Calculated properties

Q: What does r2SCAN+rVV10 give for the (112) face of CuAu-type In₀.₅Ga₀.₅As?
A: The γ_surf is 0.7 J/m2.